Calculated properties

CuSnSb (P3m1); HSE; density of states within about 0.2 eV of the Fermi level 0.338 states/eV per atom; mean Fermi velocity 11.36 10⁵ m/s
titanium monoaluminide (TiAl) (I4$_{1}$/amd), (001)-oriented surface, 13.1 Å slab; DFT-LDA; density of states within about 0.2 eV of the Fermi level 0.863 states/eV per atom
AlZn$_{2}$Y$_{3}$Mg$_{3}$, (10$\bar{1}$0)-cut slab, thickness ≈ 13 Å, indices referred to the ordered cell; HISS; density of states within about 0.2 eV of the Fermi level 0.624 states/eV per atom
TiRb$_{2}$F$_{5}$ (Immm), (010)-oriented surface, 12.6 Å slab; GGA-PBEsol; density of states within about 0.2 eV of the Fermi level 0.422 states/eV per atom; spin polarisation near the Fermi level 93.12 %; largest spin moment on one atom 0.788 μB
CaY2Te3, (010) film, about 9 Å thick; HSEsol; density of states within about 0.2 eV of the Fermi level 0.357 states/eV per atom
AgIn5 (P4/mmm), (110) surface, 4.6 Å film; GGA-PBEsol; density of states within about 0.2 eV of the Fermi level 0.588 states/eV per atom
Ti$_{5}$Zr (P$\bar{6}$2m), (10$\bar{1}$0)-oriented surface, 13.3 Å slab; DFT-LDA; density of states within about 0.2 eV of the Fermi level 1.544 states/eV per atom
TaSe4 (P4/mcc), (110) surface, 12.5 Å film; HSE; density of states within about 0.2 eV of the Fermi level 0.170 states/eV per atom
Ba3Sr2Ca (Cmmm), (100) surface, 13.3 Å film; r2SCAN+SOC (remark: doubtful); density of states within about 0.2 eV of the Fermi level 1.288 states/eV per atom
Mn$_{2}$CrSi (P4/mmm); TASK; density of states within about 0.2 eV of the Fermi level 0.518 states/eV per atom; mean Fermi velocity 2.908 10⁵ m/s
GaGe$_{2}$Sb (I$\bar{4}$2d), (110)-oriented surface, 4.2 Å slab; GGA-PBEsol (remark: doubtful); density of states within about 0.2 eV of the Fermi level 0.162 states/eV per atom
AlCo$_{2}$Zr$_{2}$ (P4/mbm), (100)-oriented surface, 3.4 Å slab; r2SCAN+rVV10; density of states within about 0.2 eV of the Fermi level 0.628 states/eV per atom
Ti3Ru2 (P4/mmm); vdW-DF2; density of states within about 0.2 eV of the Fermi level 0.621 states/eV per atom
Ni$_{6}$Pt$_{2}$Fe (C2/m), (001)-oriented surface, 14.4 Å slab; GGA-PBEsol; density of states within about 0.2 eV of the Fermi level 1.246 states/eV per atom; spin polarisation near the Fermi level -57.25 %; largest spin moment on one atom 2.871 μB
praseodymium oxytelluride (Pr$_{2}$O$_{2}$Te) (I4/mmm); r²SCAN (remark: doubtful: the cell isn't fully relaxed); density of states within about 0.2 eV of the Fermi level 1.732 states/eV per atom; spin polarisation near the Fermi level 100 %; largest spin moment on one atom 1.888 μB
CuNi$_{8}$ (I4/mmm), (110)-oriented surface, 15.6 Å slab; GGA-PBEsol; density of states within about 0.2 eV of the Fermi level 1.692 states/eV per atom; spin polarisation near the Fermi level -78.26 %; largest spin moment on one atom 0.729 μB
GaIr$_{3}$Sc$_{2}$ (P$\bar{3}$m1), (10$\bar{1}$0)-oriented surface, 3.8 Å slab; rev-vdW-DF2 (remark: doubtful); density of states within about 0.2 eV of the Fermi level 0.384 states/eV per atom
MoZrTi$_{2}$C$_{4}$ (R3m), (11$\bar{2}$0)-oriented surface, 6.2 Å slab; HSE; density of states within about 0.2 eV of the Fermi level 0.263 states/eV per atom
FeMoTa$_{2}$ (Fm$\bar{3}$m); MGGAC; density of states within about 0.2 eV of the Fermi level 0.302 states/eV per atom
ZnBa$_{2}$, (110)-cut slab, ca. 12 Å thick, outermost barium exchanged for strontium; HSE12; density of states within about 0.2 eV of the Fermi level 0.751 states/eV per atom
LaNiGe2 (Pnma), (110) surface, 9.0 Å film; r²SCAN; density of states within about 0.2 eV of the Fermi level 0.500 states/eV per atom
SnMn (P6/mmm), (10$\bar{1}$1)-oriented surface, 7.4 Å slab; optB86b-vdW; density of states within about 0.2 eV of the Fermi level 0.893 states/eV per atom; spin polarisation near the Fermi level -40.81 %; largest spin moment on one atom 3.532 μB
Zn$_{5}$Sc$_{4}$Ca (P4/mmm), (101)-oriented surface, 13.2 Å slab; DFT-LDA; density of states within about 0.2 eV of the Fermi level 1.025 states/eV per atom
V$_{2}$Nb$_{2}$C$_{3}$ (C2/m); GGA-PBEsol; density of states within about 0.2 eV of the Fermi level 0.518 states/eV per atom; shear modulus (Hill average) 147.5 GPa; Young's modulus (Hill average) 367.4 GPa; Poisson's ratio (Hill average) 0.245; longitudinal speed of sound in a polycrystal 7.975 km/s; transverse speed of sound in a polycrystal 4.634 km/s
AlZr$_{4}$ (I4/m); DFT-LDA; density of states within about 0.2 eV of the Fermi level 1.266 states/eV per atom
Y4Ge2N (I4/mmm), (001) surface, 22.6 Å film; HSE; density of states within about 0.2 eV of the Fermi level 0.606 states/eV per atom
CuAu$_{2}$Y$_{3}$Mg$_{3}$ (P$\bar{6}$2m), (10$\bar{1}$0)-oriented surface, 6.5 Å slab; GGA-PBEsol; density of states within about 0.2 eV of the Fermi level 0.942 states/eV per atom
Ge$_{3}$C (Imm2), (100)-oriented surface, 9.3 Å slab; GGA-PBEsol; density of states within about 0.2 eV of the Fermi level 0.378 states/eV per atom
ZnPt$_{6}$La$_{2}$, (0001)-cut slab, about 12 Å thick, orientation given in the ordered crystal's axes, with iridium in place of the outermost platinum; vdW-DF-cx; density of states within about 0.2 eV of the Fermi level 1.009 states/eV per atom
Ir$_{2}$Hf$_{2}$Ca (I4/mmm), (100)-oriented surface, 8.8 Å slab; EV93; density of states within about 0.2 eV of the Fermi level 0.821 states/eV per atom
NbV2Ga2 (C2/m), (001) surface, 4.8 Å film; GGA-PBEsol; density of states within about 0.2 eV of the Fermi level 1.005 states/eV per atom; spin polarisation near the Fermi level 53.89 %; largest spin moment on one atom 1.776 μB
Mo$_{3}$WNb (I4mm); HSE03+SOC; density of states within about 0.2 eV of the Fermi level 0.342 states/eV per atom